First-principles data

## Mg2PtO4 (Imma), plane: (1 0 0), donors: 5, acceptors: 5, bias: 0.3, permittivity: 2
HSE06 with spin-orbit coupling results
calculated offset of the lowest direct gap above the band gap: 0.00 eV
n-side electron DOS mass: 1.16 m0

## inverse spinel SnZn₂O₄ (Imma), plane: (1 0 0), donors: 5, acceptors: 5, bias: 0.3, permittivity: 2.8
HSE06 with spin-orbit coupling results
calculated offset of the lowest direct gap above the band gap: 0.00 eV
n-side electron DOS mass: 0.27 m0

## monoclinic GaMg₂SbN₄ (Pc), donors: 5, acceptors: 5, bias: 0.3
HSE06 with spin-orbit coupling results
calculated offset of the lowest direct gap above the band gap: 0.00 eV
n-side electron DOS mass: 0.25 m0